First-principles data

At the RPBE//rev-vdW-DF2 level, the reaction CH3CH2C(O)CHCHCCH* → CH3CHC(O)CHCHCCH* + H* on Mo(110) (remark: not checked against measurements) shows an energy change of the surface reaction, each species adsorbed on its own of -0.09 eV.

At the r²SCAN-D4//PBE0-D3(BJ) level, the gas-phase reaction AsH2(SiMe3) → AsH + SiHMe3 (remark: not checked against measurements) shows a reaction enthalpy change, ΔH$_{rxn}$ (298 K) of 187.3 kJ mol⁻¹.

At the r²SCAN + T-matrix and Boltzmann transport level, the point defect F$_{\mathrm{O}}$ in IGZO in R3m, No. 160 (ordered cell, site: O (nearest neighbors 1 Ga, 3 Zn), charge state: +1, defect conc.: 1e20 cm^-3, carrier scattering excluded) (remark: this method missed its lab check on dopants that give free carriers; the defect's scattering is probably a little low; the real, disordered material conducts heat much less well) shows a mean phonon-defect scattering rate τ⁻¹ at 0.5 THz from the force-constant perturbation V$_K$ alone of 0.013 ns⁻¹, a mean phonon-defect scattering rate τ⁻¹ at 1 THz from the force-constant perturbation V$_K$ alone of 0.29 ns⁻¹, a mean phonon-defect scattering rate τ⁻¹ at 1.5 THz from the force-constant perturbation V$_K$ alone of 2.8 ns⁻¹, a mean phonon-defect scattering rate τ⁻¹ at 2 THz from the force-constant perturbation V$_K$ alone of 44 ns⁻¹, a mean phonon-defect scattering rate τ⁻¹ at 3 THz from the force-constant perturbation V$_K$ alone of 34 ns⁻¹ and a mean phonon-defect scattering rate τ⁻¹ at 4 THz from the force-constant perturbation V$_K$ alone of 38 ns⁻¹.

At the HSE06//r²SCAN+rVV10 level, fluorinated ZrO$_2$($\bar{1}$11) (monoclinic, rearranged, with F) + 6.0 adsorbed HF per nm² (surface unit cell of 1.33 nm²) (remark: a rebuilt layer, which a real surface needn't reach) shows a highest occupied energy level in the top half of the slab with respect to vacuum of -9.93 eV and a LUMO energy of the top half of the slab with respect to the vacuum level of -4.36 eV.